Calculated properties

## the aqueous cleavage of the Si-N bond of SiF3-NHSiH3 (a cluster model of silicon nitride) by OH⁻, 1 further explicit water, etchant at 1 mol/L, associative path
DLPNO-CCSD(T)/CBS//B3LYP-D4 plus ωB97M-V/SMD solvation results
remark: this method missed its lab check; the change with temperature is unreliable; with so few waters the barrier may be far off; ωB97M-V's Si-N barriers are far below those from measured etch rates
lg(k/s⁻¹) per bond from Eyring theory at 80 °C and c(etchant) = 1 mol/L: 1.4